Computed values

compound; space group; case; method; remark; theoretical bandgap narrowing [eV]; ΔE_VBM (E_VBM minus that of the perfect crystal) [eV]; conduction band offset relative to the perfect crystal (positive upward) [eV]
aluminum nitride (AlN); P6_3mc, #186; (10-10) inversion domain boundary with the IDB* structure, under 2% compressive biaxial strain in the plane, repeated every 30 Å; TASK on r²SCAN geometries; not checked against measurements; 0.079; 0.063; -0.016